Computed values

rhombohedral scandium aluminum antimonide (Sc5AlSb6) (space group R3, No. 146) / DFT-PBEsol / average volume per atom 30 Å³ per atom
hexagonal barium copper silicide (BaCuSi) (space group P-6m2, No. 187) / r2SCAN+D3(BJ) / average volume per atom 25 Å³ per atom
tetragonal Ge5SSe2Te2 (space group I4mm, No. 107) / DFT-PBEsol / average volume per atom 23 Å³ per atom
TaMoPtNi (space group Pmmm) / DFT-HSE06 / average volume per atom 15 Å³ per atom
rhombohedral Pb4HgS3Se2 (space group R3m, No. 160) / DFT-r2SCAN / average volume per atom 27 Å³ per atom
cubic cadmium yttrium carbide (CdY3C) (space group Pm-3m, No. 221) / DFT-PBEsol / average volume per atom 23 Å³ per atom
rhombohedral MgCd3S2Se2 (space group R-3m, No. 166) / MACE-MPA-0 (machine-learned potential) / average volume per atom 22 Å³ per atom
tetragonal intermetallic SrAlPt2Sn (space group I-4m2, No. 119) / optB88-vdW / average volume per atom 22 Å³ per atom
triclinic CsYIn2Br3Cl3 (space group P1, No. 1) / HISS / average volume per atom 39 Å³ per atom
TiAl2Si (space group I4/mmm) / DFT-HSE06 / average volume per atom 15 Å³ per atom
orthorhombic titanium hafnium tungsten carbide (TiHfWC3) (space group Imm2, No. 44) / DFT-HSE06 / average volume per atom 11 Å³ per atom
rock-salt HfC (space group Fm-3m) / PBEsol+SOC / average volume per atom 12 Å³ per atom